When I-42d ZnGeP2(110) on Pca21 ZrO2(110) is calculated with r2SCAN+rVV10, the interface separation energy is 1.39 J/m², the minimum distance across the interface d_min is 1.84 Å and the interfacial dipole shift is 1.95 eV. When a cubic FeNi3 (100)/orthorhombic Ti9Se2 (010) stack is calculated with r2SCAN+rVV10, the interface separation energy is 3.77 J/m² and the minimum distance across the interface d_min is 2.39 Å. We ran r2SCAN+rVV10 on an orthorhombic ZrGe2 (021)/tetragonal LaOF (100) stack (remark: this method failed a lab check: work of separation) and found that its interface separation energy is 0.60 J/m². We ran r2SCAN+rVV10 on P63/mmc Ti2GaC(0001) on Pnma NdScO3(100) (remark: this method failed a lab check: work of separation) and found that its interface separation energy is 2.45 J/m². We ran r2SCAN+rVV10 on a rhombohedral Ti5Al2C3 (0001)/cubic SrTiO3 (100) stack (remark: this method failed a lab check: work of separation) and found that its interface separation energy is 3.21 J/m². When the corundum-type Al2O3 (11−20)/TiAl (101) interface is calculated with r2SCAN+rVV10 (remark: this method failed a lab check: a work of adhesion's change between two substrates), the work of interfacial separation per unit area is 1.74 J/m², the work of adhesion (capped at twice the metal surface energy) is 1.74 J/m² and the contact angle θ is 99 °. We ran r2SCAN+rVV10 on a cubic ZrC (100)/monoclinic Y2MoO6 (110) stack (remark: this method failed a lab check: work of separation) and found that its interface separation energy is 1.23 J/m². When an orthorhombic PtSi (100)/monoclinic Ni3Sn4 (20-1) stack is calculated with r2SCAN+rVV10, the interface separation energy is 2.64 J/m², the minimum distance across the interface d_min is 2.16 Å and the Φ(PtSi) − Φ(Ni3Sn4) is 0.63 eV.